VPt2N in R3m by r2SCAN meta-GGA => formation energy -0.44 eV per atom
Mo₂NiPt₃ in Pmmn, No. 59 by r2SCAN meta-GGA => formation energy -0.28 eV per atom
Cu15B16Se31(OH) in P1 by r2SCANh => volume 16.8 Å³ per atom
Na₇O₂(PO₄) in Pna2₁, No. 33 by DFT (PBEsol) => calculated least direct gap 2.17 eV
NdMg₅Ni in Cmcm, No. 63 by r2SCAN meta-GGA (remark: 4f moments left out) => net magnetic moment 0.00 μB per atom
CsTe₂O₆ in R3̄m, No. 166, (101̄1) face by r2SCAN meta-GGA => ionization potential 5.19 eV
LaPtGe in P6₃/mmc, No. 194 by r2SCAN meta-GGA => net magnetic moment 0.00 μB per atom
Ta5GaSi3 in Pnma, (031) surface by r2SCAN meta-GGA => surface energy 2.09 J/m²